{"formula": "Zr3Se2S", "sg": "R32", "xc": "HSE", "ΔEf [eV atom⁻¹]": -1.7}
{"formula": "Nb4Ni", "sg": "Fmmm", "case": "at 8 GPa", "xc": "r²SCAN", "remark": "without LO-TO splitting", "top zone-centre optical mode [1/cm]": 264}